Computed values

Crystal, Symmetry, Case, Functional, Remark, Valence band maximum below the vacuum level [eV]
(11-20) AsSYZn surface, R3m, -, r²SCAN+rVV10, -, 4.6
Li2Sr2AgAsTe2, P63/mmc, (0001) surface, r²SCAN+rVV10, -, 3.4
Cu2HgSnSe2S2, C2, (100) surface, r2SCAN, -, 5.0
(10-1) CdMg2S3 surface, C2/m, -, r2SCAN, -, 5.5
(010) Hg2InKS4 surface, I222, -, r2SCAN, -, 6.5
(001) Ba4Sb2Te surface, Pnma, -, r²SCAN+rVV10, -, 2.1
(001) tin diselenide surface, Pnma, -, r²SCAN+rVV10, -, 5.7
(0001) Cl4I2LaY surface, R32, -, r2SCAN, -, 7.2
(010) zinc tin nitride surface, Pmc2_1, -, r2SCAN, -, 5.6
(010) Be2HgTe3 surface, Pmn2_1, -, r²SCAN+rVV10, -, 4.9
(112) GaO6Pr2Sc surface, P2_1/c, -, r2SCAN, 4f levels left out, 6.2
(001) GeS14Sc2Zr5 surface, P-1, -, r2SCAN, -, 6.4
NdMgAlGeTe2, R-3m, (0001) surface, r2SCAN, 4f levels left out, 5.6
(101) LiO5Sr2Ta surface, Imma, -, r2SCAN, -, 3.1
Sr2TeSe, R-3m, (10-14) surface, r²SCAN+rVV10, -, 4.6
(001) BF7Pb2 surface, P-1, -, r²SCAN+rVV10, -, 8.9
CaCdHf2O6, Pmc21, (100) surface, r2SCAN, -, 6.1
(100) O5Sb2Si surface, Cmc2_1, -, r2SCAN, -, 5.8
(001) β-vanadium pentoxide surface, -, -, r²SCAN+U+rVV10, -, 8.1
(10-10) 4H-barium manganite surface, -, -, r2SCAN, -, 4.0
(100) AlAs4Ga2Tl surface, I-4, -, r2SCAN, -, 5.3
(110) zinc blende boron phosphide surface, F-43m, -, r2SCAN, -, 5.7
(01-12) barium cyanamide surface, R-3m, -, r²SCAN+rVV10, -, 4.0
(01-1) iron vanadate-I surface, -, -, r²SCAN+U+rVV10, -, 7.3
NdYGaAlO6, P-1, (1-12) surface, r2SCAN, 4f levels left out, 6.6
(001) SSeSi2Te2 surface, C2, -, r²SCAN+rVV10, -, 5.2
(10-14) rhombohedral lanthanum aluminate surface, R-3c, -, r2SCAN, -, 6.4
ZrAs2O7, P21/c, (12-1) surface, r2SCAN, -, 7.9
BeAl2O4, Pnma, (010) surface, r²SCAN+U, -, 5.7
(001) K2O7Ti3 surface, P2_1/m, -, r2SCAN, -, 3.8
Na3GaO3, P21/c, (100) surface, r2SCAN, -, 3.5
(011) BeCaI4 surface, P2_1/c, -, r²SCAN+rVV10, -, 6.6